- gas-phase dissociative electron attachment e⁻ + SbH2(NHMe) → SbH(NHMe) + H⁻: B2GP-PLYP-D3(BJ)//ωB97X-D3(BJ) (remark: not checked against measurements) 0 K thermochemical threshold energy 2.10 eV
- the reaction CH3CO* → CH3C* + O* on Co(0001): optB88-vdW//rev-vdW-DF2 (remark: the same calculation in rev-vdW-DF2 missed its lab check) reaction barrier measured from the adsorbed reactant 0.65 eV
- trifluoroacetylacetone (enol) adsorbed on Si0.5Ge0.5(100)-(2×1), with one H on each dimer atom, intact molecule, surface coverage 0.82 nm^-2: r2SCAN+rVV10 (remark: one random arrangement of the alloy; at best metastable, as a reacted form is lower in r2SCAN+rVV10) shortest nonbonded H···Ge distance between adsorbate H and surface Ge 3.04 angstrom
- bare TiN(100) surface, reaction RuO4 → RuO3* + O* at a full inhibitor layer of pyrrole (bound by pyrrole → C4H4N* + ½ H2; 3.9 per nm²), less one molecule per cell,, lateral cell area: 1.78 nm²: r2SCAN+rVV10 (remark: not checked against measurements; an unconfirmed saddle; the inhibitors move aside, over an unknown barrier) ETS relative to the separated reactants -5.55 eV, ΔE‡ shift of the TS level by the inhibitor (inhibited − uninhibited, best site on each) 1.44 eV
- ligand dissociation step *Al(N(CH3)2)3 → *Al(N(CH3)2)2 + *N(CH3)2 over the Al–Rh-terminated RhAl (110) facet: harmonic transition-state theory on optB88-vdW//rev-vdW-DF2 (remark: the same calculation in rev-vdW-DF2 missed its lab check on barriers) log10 k_fwd (s⁻¹) at 200 °C 6.8, log10 k_fwd (s⁻¹) at 300 °C 7.9, log10 k_fwd (s⁻¹) at 400 °C 8.7, log10 of the backward rate constant in site⁻¹ s⁻¹ at 300 °C and unit coverages 9.0, log₁₀ of the surface reaction probability per collision from the gas phase at 300 °C 0.0
- Si (Fd-3m) substitutionally doped with 1.5×10²¹ cm⁻³ Pb (3.12 at.%), neutral dopants on a regular lattice, r2SCAN cell of the dopant-free crystal, SOC off: TASK on r2SCAN geometries (remark: the same calculation in HSE06 missed its lab check; other states lie between the host-like edges) calculated ΔEg on doping (host-like band edges) -0.139 eV
- alpha-germanium telluride in #160, Ti_Ge defect: G₀W₀@r2SCAN + r2SCAN+rVV10 relaxation energies (remark: spin-orbit coupling matters here, and is left out; less sure for a partly filled d or f shell; a charge may not be stable; a doubtful quasiparticle; not converged with the cell's size; not checked against measurements) trap level Et − Ev (+1/+2) 0.28 eV
- β-Si3N4(0001) with 6.0 NH2 and 6.0 NH per nm², etch step (*N)2(*NH)Si(SH) + HF(g) + H2O(g) → (*N)2(*NH)SiF + H2O(g) + H2S(g) (HF replacing SH, with H2O as the proton's relay), 1.50 nm² cell: HSE06-D3(BJ)//r2SCAN+rVV10 (remark: not checked against measurements; a lower adsorbed state, with the proton already passed, may exist) co-adsorption energy of the two reactant molecules (negative if bound) -1.06 eV
- non-crystalline In–Ga–Zn oxide with [In]:[Ga]:[Zn] = 3:1:2, Zn atom (bonded to 5 O; 3.41 Å from the defect) at interstitial H (charge -1; as a hydroxyl; nearest metals Zn at 2.3 Å, Zn at 2.5 Å, In at 2.6 Å, In at 2.6 Å and In at 2.9 Å): DFT-r2SCAN (remark: not checked against measurements; a learned potential made the glass; it may ionize in a larger cell; metals trap two of the electrons, and in HSE06 such forms are almost never as stable as charge +1; without the cell's charged background, about 0.2 eV higher per unit of positive charge; with the core hole its sign may differ) initial-state Zn 1s core-level binding energy shift relative to the Zn average in the defect-free film -0.17 eV, ΔEB(Zn 1s, initial state) with respect to the same site in the defect-free cell 0.14 eV
- free pair of neutral nickel and mercury atoms, classical trajectories on the repulsive branch of the lowest potential curve found, at the stated c.m. energy: scalar-relativistic CCSD(T) (remark: not checked against measurements; less sure, as one determinant describes the pair poorly) transport cross-section σtr at E = 100 eV 4.63 Å², transport cross-section σtr at E = 300 eV 2.94 Å²
- niobium in #229, Cu_i migration: RPBE on r2SCAN geometries (remark: not checked against measurements; activation energies built on it missed their lab check) activation energy for migration in three dimensions 0.04 eV
- C36 Laves phase TiCr2, relaxed using the r2SCAN functional: HSE06 + Boltzmann transport with a constant relaxation time (remark: the same calculation in r2SCAN missed its lab check on Hall coefficients for a constant mean free path; the mean Hall coefficient's sign depends on the scattering that is assumed) ordinary Hall coefficient for B ∥ a and ωcτ ≪ 1 at 295 K (RH < 0 for electrons) 0.779 ×10⁻¹⁰ m³/C, low-field ordinary Hall coeff. (295 K, B ∥ c, n-type negative) 4.61 ×10⁻¹⁰ m³/C, direction-averaged initial slope dρ_H/dB of the ordinary Hall resistivity at 295 K (negative if electron-like) 2.06 ×10⁻¹⁰ m³/C